Calculated properties

At the DFT-HSE06 level, a Sb dopant on a Ti site (Sb_Ti) in brookite TiO2 (sublattice concentration 1/16) shows a computed largest energy gap near the Fermi level of 3.525 eV, a computed E_LUMO − E_HOMO of 0.105 eV and a largest local magnetic moment (spin contribution) of 0.121 Bohr magnetons. Experiment gives undoped TiO2 (brookite, Pbca) a band gap of 3.2 eV (approximate).

According to DFT-r2SCAN, the (010) surface of Ga3AlAs2P2 (Cm) (5.9 Å film) has a surface energy γ of 0.89 J m⁻².

At the DFT-PBEsol level, cubic MnFeCoGa (#216) shows a DOS within ~0.4 eV of E_F of 0.856 states/eV per atom, a spin polarization around the Fermi energy of 72.78 % and a largest local magnetic moment (spin contribution) of 2.447 Bohr magnetons.

According to SevenNet-0 (machine-learned potential), Co2PdNi (Pmmm) has a mean atomic volume of 12.2 Å³/atom.

According to PET-OMat-S (machine-learned potential), HfGe2Si3N8 (Pm) (remark: doubtful: the cell and its end members may not have kept one structure) has an excess enthalpy over a mechanical mixture of Pm Ge3Si3N8 and Pm Hf3Si3N8 of 51.03 meV atom⁻¹.

According to DFT-PBEsol, tetragonal Tl2Te5 (#87) has a mean atomic volume of 33.4 Å³/atom.

According to revTPSS, a neutral Mg-on-Zn antisite (site 2 of 2) in Mg3CdZn2O6 (Cm) (36-atom cell) has a computed largest energy gap near the Fermi level of 1.439 eV and a computed E_LUMO − E_HOMO of 1.439 eV.

According to PET-OMat-S (machine-learned potential), zinc-blende SiGe has a polycrystalline shear modulus in the Voigt-Reuss-Hill approximation of 53.26 GPa, an E_VRH of 128.4 GPa, a ΔH_mix from the Fd-3m end members Si and Ge of 25.66 meV atom⁻¹, a Poisson's ratio (Hill) of 0.205, a polycrystalline longitudinal sound velocity of 6.141 km s⁻¹ and a transverse elastic wave velocity in the polycrystal of 3.739 km s⁻¹.

At the MACE-MPA-0+D3(BJ) (machine-learned potential) level, KLaTi2O6 (I-42m) (remark: without LO-TO splitting) shows a top zone-centre optical mode of 810 cm^-1.

According to DFT-PBE, a Mg dopant on a Ti site (Mg_Ti) in monoclinic TiNbGe4 (#5) (sublattice concentration 1/5) has a DOS within ~0.4 eV of E_F of 0.476 states/eV per atom.

According to DFT-PBEsol, an As dopant on a S site (As_S) (site 1 of 2) in orthorhombic Mg4S2SeTe (#74) (sublattice concentration 1/8) has an a-axis lattice constant of 7.644 angstrom, a lattice constant b of 10.92 angstrom, a length of lattice vector c of 7.783 angstrom, an average distance from the dopant site to its 6 nearest neighbors of 2.762 angstrom and a volume change per atom of 0.683 %.

At the r²SCAN+D3(BJ) level, a sheet of SiH (P-3m1) (1 layer) shows a ΔE_f of 0.08 eV atom⁻¹.

At the MACE-MPA-0 (machine-learned potential) level, a Sb dopant on a Ge site (Sb_Ge) (site 1 of 12) in triclinic Ge6Si (#1) (sublattice concentration 1/24) shows a substitutional energy of 0.46 eV.

According to DFT-PBEsol, orthorhombic BaSrZr2O6 (#38) (remark: doubtful) has a m_h* (harmonic average over directions) of 1.312 m0.

At the SevenNet-0 (machine-learned potential) level, a neutral Nb vacancy in A15 Nb3Pt (Pm-3n) (32-atom cell, Nb-rich) shows a defect formation energy of 2.12 eV.

According to MS2, Si8CGe7 (Amm2) has a DOS within ~0.4 eV of E_F of 0.036 states/eV per atom.

According to SevenNet-l3i5 (machine-learned potential), the (100) surface of PbSn (Pmma) (7.1 Å film) has a surface energy γ of 0.22 J m⁻².

According to DFT-PBEsol, a (010) slab of HfTiSi2 (around 10 Å in thickness, indices relative to the ordered structure's axes) has a DOS within ~0.2 eV of E_F of 0.698 states/eV per atom.

At the MACE-MPA-0+D3(BJ) (machine-learned potential) level, monoclinic Mg2Zn3Cd3O8 (#6) shows a bulk modulus B_0 of 111 GPa.

According to DFT-PBEsol, a Sn dopant on a Sc site (Sn_Sc) in a sheet of ScNbSe2Te2 (Sn doping level: 25%) has a vacuum work function of 5.15 eV.

At the DFT-PBEsol level, a Pb dopant on a Ga site (Pb_Ga) (site 1 of 2) in trigonal InGa2P3 (#156) (sublattice concentration 1/8) shows a computed E_LUMO − E_HOMO of 0.000 eV and a computed largest energy gap near the Fermi level of 0.227 eV.

At the DFT-PBEsol level, CuPt-ordered InAlP2 (#160) shows a mean atomic volume of 22.7 Å³/atom.

According to DFT-PBEsol, a (100)-oriented surface of FeB-type HfSi (#62) (10.3 Å slab) (remark: doubtful: it includes the strain energy of another functional's geometry) has a surface energy γ of 2.75 J m⁻².

At the PBE+D3(BJ) level, a 2D sheet of rhombohedral Sb2Te3 (#166) (1L) shows an ionization potential of 4.89 eV.

At the DFT-PBEsol level, neutral antisite In on the Sb sublattice (In_Sb) in tetragonal InAlSb2 (#115) (32 atoms/cell) shows a mean outward relaxation of the nearest neighbours around the defect of -0.037 angstrom and a largest atomic shift in the host crystal of 0.222 angstrom.

According to DFT-PBEsol, a (100)-oriented surface of tetragonal LaSbTe (#129) (10.9 Å slab) has an average nearest-neighbour interatomic distance of 3.108 angstrom, a vertical distance between the film's topmost and bottommost nuclei of 8.943 angstrom and a smallest interatomic separation of 3.006 angstrom.

According to DFT-PBE, Cd2Al3InO8 (R-3m) has a computed band gap E_g of 1.79 eV.

According to DFT-PBE, monoclinic PbGe3STeSe2 (#6) (remark: doubtful: it includes the strain energy of another functional's geometry) has a ΔE_f of -0.24 eV atom⁻¹.

At the DFT-PBE level, rhombohedral BiSb (#160) shows an a-axis lattice constant of 4.489 angstrom, a length of lattice vector c of 11.83 angstrom, a ρ_calc of 7.979 g/cm3, an average nearest-neighbour interatomic distance of 3.031 angstrom and a smallest interatomic separation of 3.031 angstrom. Experimentally, BiSb (R-3m) has a density of 8.392 g/cm³ (284.15 K, specific gravity of Bi-Sb alloy).

According to DFT (LDA), a (110)-oriented surface of tetragonal TaRu2Al (#123) (8.8 Å slab) (remark: doubtful: it includes the strain energy of another functional's geometry) has a surface energy γ of 2.79 J m⁻².

At the DFT-PBEsol level, Na2Ag2TeSe (P4mm) shows an elastic modulus C44 of 13.91 GPa.

At the HSE06@PBE level, a 2D sheet of monoclinic Bi2InSbS2Te4 (#6) (3-layer stack) (remark: doubtful) shows an ionization potential of 4.96 eV.